When a substitutional Mn impurity at the Al site in wurtzite aluminum nitride (charge state -1, 5 unpaired electrons, free-carrier scattering neglected, defect concentration 1 × 10²⁰ cm⁻³) is calculated with HSE06 (partly with r²SCAN force constants) + T-matrix and Boltzmann transport (remark: the same calculation in r2SCAN missed its lab check on dopants that give free carriers; the defect's scattering is probably a little low; leaves out scattering by the defect's spin or reorientation), the average phonon-defect scattering rate at 2 THz due to force-constant changes only is 0.17 ns⁻¹, the average phonon-defect scattering rate at 3 THz due to force-constant changes only is 0.93 ns⁻¹, the average phonon-defect scattering rate at 4 THz due to force-constant changes only is 3.5 ns⁻¹, the average phonon-defect scattering rate at 6 THz due to force-constant changes only is 67 ns⁻¹, the average phonon-defect scattering rate at 8 THz due to force-constant changes only is 75 ns⁻¹ and the average phonon-defect scattering rate at 12 THz due to force-constant changes only is 59 ns⁻¹.
When B on Ge's site in zinc-blende GeSi in F-43m (ordered model, charge -1, no free-carrier scattering, 1e20 defects/cm³) is calculated with r²SCAN + T-matrix and Boltzmann transport (remark: this method missed its lab check on dopants that give free carriers; the real, disordered material conducts heat much less well), the average phonon-defect scattering rate at 0.5 THz due to force-constant changes only is 0.0010 ns⁻¹, the average phonon-defect scattering rate at 1 THz due to force-constant changes only is 0.019 ns⁻¹, the average phonon-defect scattering rate at 1.5 THz due to force-constant changes only is 0.13 ns⁻¹, the average phonon-defect scattering rate at 2 THz due to force-constant changes only is 0.69 ns⁻¹, the average phonon-defect scattering rate at 3 THz due to force-constant changes only is 15 ns⁻¹ and the average phonon-defect scattering rate at 4 THz due to force-constant changes only is 39 ns⁻¹.
When a substitutional Ba impurity at the Al site in corundum (aluminum oxide) (defect charge -1, Ba in a relaxed off-site position, scattering by free carriers excluded, 1e20 defects per cm³) is calculated with r²SCAN + T-matrix and Boltzmann transport (remark: this method missed its lab check on dopants that give free carriers; the defect's scattering is probably a little low), the average phonon-defect scattering rate at 2 THz due to force-constant changes only is 0.89 ns⁻¹, the average phonon-defect scattering rate at 3 THz due to force-constant changes only is 4.3 ns⁻¹, the average phonon-defect scattering rate at 4 THz due to force-constant changes only is 14 ns⁻¹, the average phonon-defect scattering rate at 6 THz due to force-constant changes only is 120 ns⁻¹, the average phonon-defect scattering rate at 8 THz due to force-constant changes only is 210 ns⁻¹ and the average phonon-defect scattering rate at 12 THz due to force-constant changes only is 260 ns⁻¹.
When a substitutional Sb impurity at the Zn site in wurtzite zinc(II) oxide in P6₃mc (1E20 defects/cc, defect charge +1, free-carrier scattering off) is calculated with HSE06 (partly with r²SCAN force constants) + T-matrix and Boltzmann transport (remark: the same calculation in r2SCAN missed its lab check on dopants that give free carriers; the defect's scattering is probably a little low), the average phonon-defect scattering rate at 1.5 THz due to force-constant changes only is 98 ns⁻¹, the average phonon-defect scattering rate at 2 THz due to force-constant changes only is 180 ns⁻¹, the average phonon-defect scattering rate at 3 THz due to force-constant changes only is 52 ns⁻¹ and the average phonon-defect scattering rate at 4 THz due to force-constant changes only is 51 ns⁻¹.